Na2MgHgF6 (R3), R3 order with 77% unlike pairs by DFT (r2SCAN) -> relative energy taking the R3 atomic ordering with 100% unlike-species pairs as zero -1.493 meV/atom
rhombohedral SnHgPb$_2$S$_4$ (R-3m, no. 166) by SCAN -> computed energy band gap 0.42 eV
cubic Mn$_7$LaO$_{12}$ (Im-3, no. 204), at 4 GPa by PET-OMat-S (machine-learned potential) -> V/N 10.6 A^3/atom
tetragonal Al$_3$PtFe$_2$ (P4/mmm, no. 123), +2% uniaxial strain along [100] by SOGGA -> computed energy band gap 0.00 eV
monoclinic MoHf$_2$ (C2/m, no. 12) by PET-OMat-S (machine-learned potential) -> formation energy -0.04 eV per atom
monoclinic Al$_2$Ni (C2/m, no. 12), -1.5% biaxial strain in the (100) plane by rSCAN -> DOS within ~0.2 eV of E$_F$ 0.399 states/eV per atom
Fe14CoPd (I4/mmm) by DFT (r2SCAN) -> computed energy band gap 0.00 eV
tetragonal CrGeAl$_2$ (I4/mmm, no. 139) by DFT-PBEsol -> V/N 14.3 A^3/atom
monoclinic Ni$_3$CoTaZr (Cm, no. 8), Cm order with 42% unlike pairs by SevenNet-0 (machine-learned potential) -> V/N 13.4 A^3/atom
trigonal TiSnSe$_2$Te$_2$ (P3m1, no. 156), at 1.5 GPa by rMS-RPBEl -> DOS within ~0.2 eV of E$_F$ 0.299 states/eV per atom
tetragonal Hg$_3$SeTe$_2$ (I-4m2, no. 119) by PET-MAD-S 1.6 (machine-learned potential) -> wavenumber of the lowest-lying optical phonon at the Brillouin zone centre (negative if imaginary) 16.52 1/cm
monoclinic Cu$_5$Ge (C2/m, no. 12), -1.2% biaxial strain in the (100) plane by DFT (r2SCAN) -> unit-cell edge length a 8.139 Å, lattice constant b 3.648 Å, c-axis length 5.056 Å, density ρ 9.082 g/cm3, nearest-neighbor distance averaged over all atoms 2.497 Å, distance from copper to the closest atom in its first coordination shell 2.482 Å
trigonal Al$_2$CrTa$_3$C$_2$ (P3m1, no. 156) by hybrid DFT (HSE06) -> DOS within ~0.2 eV of E$_F$ 0.276 states/eV per atom, Hill-averaged shear modulus G$_H$ 129.5 GPa, aggregate Young's modulus Y (VRH) 321.2 GPa, elastic modulus C$_{11}$ 359.5 GPa, elastic modulus C$_{12}$ 126.0 GPa, elastic modulus C$_{13}$ 139.3 GPa
orthorhombic ordered Zr$_{0.75}$Ti$_{0.25}$Se (Fdd2, no. 43), -2.4% biaxial strain in the (100) plane by WC -> DOS within ~0.4 eV of E$_F$ 0.514 states/eV per atom
rhombohedral Ga$_2$CaAsPO$_7$ (R3, no. 146) by DFT-PBEsol -> V/N 14.9 A^3/atom
MnCoFe2Ni2 (P2/m), on the lattice of MnCoPt2Ni2 by DFT-PBEsol (remark: doubtful) -> DOS within ~0.2 eV of E$_F$ 1.125 states/eV per atom
tetragonal AuNi$_2$Hf$_2$ (P4/mbm, no. 127), -1% biaxial strain in the (100) plane by PET-OMat-S (machine-learned potential) -> strain energy E$_s$ 2.387 meV/atom, average of the two in-plane principal stresses (tension taken as positive) -2.413 GPa
orthorhombic Zn$_3$Cd$_2$MgTe$_6$ (Pmm2, no. 25) by PET-OMat-S (machine-learned potential) -> Hill-averaged shear modulus G$_H$ 16.87 GPa, aggregate Young's modulus Y (VRH) 44.13 GPa, Poisson's ratio ν$_H$ in the Hill approximation 0.308, longitudinal sound speed in the polycrystalline material 3.436 km s⁻¹, transverse acoustic velocity v$_T$ in polycrystalline form 1.810 km s⁻¹, elastic-constant Debye temperature T$_D$ 188.7 K
VSiSe (P4/nmm), on the lattice of NbSiSe by mBEEF -> computed energy band gap 0.00 eV
monoclinic Ni$_5$PtPd$_4$ (C2/m, no. 12) by SevenNet-0 (machine-learned potential) -> incompressibility 197 GPa
Be3PbS4 (P-43m) by PBEsol+D3(BJ) (remark: without LO-TO splitting) -> highest Γ-point phonon frequency 503 1/cm
tetragonal In$_2$CaSb (P4/mmm, no. 123) by SevenNet-l3i5 (machine-learned potential) -> formation energy -0.44 eV per atom
monoclinic CuGeF$_4$ (C2/c, no. 15), at 6 GPa by AM05 -> largest local magnetic moment (spin contribution) 0.635 μB
triclinic Cu$_2$PbSr$_3$O$_6$ (P1, no. 1), C2 order by SCAN+rVV10 (remark: doubtful) -> largest local magnetic moment (spin contribution) 0.000 μB